Simulation summary

SiHOC(CH3)(CHC(CH3)(O))(ads) → SiOC(CH3)(CHC(CH3)(O))(ads) + H(ads) on Rh(111)
functional: rev-vdW-DF2
remark: not checked against measurements
energy change of the surface reaction, each species adsorbed on its own: -0.11 eV

benzotriazole adsorbed on diamond(100)-(2×1), with one H on each dimer atom, coverage 0.99 per nm², intact
functional: r²SCAN+rVV10
remark: not checked against measurements
adsorption energy, defined as E(adsorbate/surface) − E(surface) − E(free adsorbate): -0.59 eV